{"compound": "10H-SiC", "space_group": "P3m1", "system": "+1% uniaxial strain along [0001]", "method": "HSE06@PBE", "calculated minimum vertical band gap [eV]": 4.168, "expt.": "unstrained SiC (cubic, F-43m): smallest direct gap = 6.0 eV (300 K)"}